Calculated properties

Zn2CdS3 (P3m1, No. 156), -3.6% uniaxial strain along [1-100], other dimensions held; revPBE+D3(BJ); electron effective mass 0.17 m0
AlScO3 (C2/m, No. 12); DFT (PBE); electron effective mass 1.35 m0
GeSe, sheet; DFT (PBEsol) (remark: doubtful); electron effective mass 0.20 m0
MgSnSeTe (P3m1, No. 156); DFT (PBE); electron effective mass 0.22 m0
TiPbO3 (Pm-3m, No. 221), on the lattice of PbHfO3; DFT (PBEsol) (remark: doubtful); electron effective mass 0.75 m0
CaLi2GeO4 (I-42m, No. 121), -1.5% biaxial strain in the (001) plane, other dimensions held; DFT (PBEsol); electron effective mass 0.48 m0
GaAl3O6 (R3), +1.5% biaxial strain in the (11-20) plane; PBE+D3(BJ); electron effective mass 0.37 m0
Pb3Cl5Br (Cmc21, No. 36), at 4.5 GPa; DFT (PBEsol) (remark: doubtful); electron effective mass 0.58 m0
Sn2Ge2Se3Te (Pm); DFT-LDA; electron effective mass 0.27 m0
H4MnO2BrCl (Cm, No. 8), +1% uniaxial strain along [010]; r2SCAN meta-GGA (remark: doubtful); electron effective mass 2.39 m0
MoW3S2Se6 (Pm, No. 6), +4.5% uniaxial strain along [010], other dimensions held; PBE+D3(BJ); electron effective mass 0.55 m0
SnHfSr2O6 (P4/mmm, No. 123), at 5 GPa; r2SCAN meta-GGA; electron effective mass 0.34 m0